Compound & Symmetry & Functional & Result \\
\hline
KHf$_2$Te$_4$ & #12 & r²SCAN+rVV10 & K 3p orbital occupancy per atom 6.0; K 3p-band center vs. E$_F$ (occupied states) -15.44 eV; Hf 5d orbital occupancy per atom 2.9; Te 5s orbital occupancy per atom 1.8; Te 5s-band center vs. E$_F$ (occupied states) -11.83 eV; Te 5p orbital occupancy per atom 4.5 \\
Sc$_4$Rh$_3$Ir & #139 & r2SCAN & unscreened Drude plasma energy 3.97 eV; minimum Drude plasma frequency over polarization directions 3.91 eV; lowest bulk plasmon energy 11.14 eV; −ε$_1$/ε$_2$ at 633 nm 0.71; solar absorptance of an opaque sample 39 %; luminous transmittance of a 10 nm thick film 46 % \\
MgPd$_6$Al & #123 & r2SCAN & Pd 4d contribution to N(E$_F$) in states per eV per Pd atom 0.89; Al 3p contribution to N(E$_F$) in states per eV per Al atom 0.12 \\
L11 PdAg & - & r2SCAN & Pd 4d orbital occupancy per atom 9.4; Pd 4d-band center vs. E$_F$ (occupied states) -2.12 eV; Ag 4d orbital occupancy per atom 9.9; Ag 4d-band center vs. E$_F$ (occupied states) -4.41 eV \\
SrBrCl & #11 & r²SCAN+rVV10 & m$_h$ at 7° to [001] 1.1 m_0; m$_h$* (∥ b) 3.4 m_0; hole effective mass at 7° from the normal to the bc plane 3.5 m_0 \\
CsBiPdF$_6$ & #8 & r2SCAN & nearest-neighbour bond length d(Pd–F) 1.95 angstrom; nearest-neighbour bond length d(Bi–F) 2.07 angstrom; nearest-neighbour bond length d(Cs–F) 2.90 angstrom \\
Ag$_2$Si$_2$O$_5$ & #60 & r²SCAN shifted to the HSE06 gap & direct absorption edge (α = 1 μm⁻¹) 3.42 eV; calculated absorption onset energy minus bandgap 0.56 eV; direct absorption edge (α = 10 μm⁻¹) 5.37 eV; α at 589 nm (direct transitions only) 0.00 per μm; ideal solar cell efficiency for a 0.5 μm thick absorber with direct absorption only 1.7 % \\
La$_2$Pd$_4$Zn$_3$Al & #115 & r2SCAN & imaginary part of the interband dielectric function at 0.5 eV 105; imaginary part of the interband dielectric function at 0.75 eV 57; imaginary part of the interband dielectric function at 1 eV 38; imaginary part of the interband dielectric function at 1.25 eV 23; imaginary part of the interband dielectric function at 1.5 eV 19; imaginary part of the interband dielectric function at 2 eV 13 \\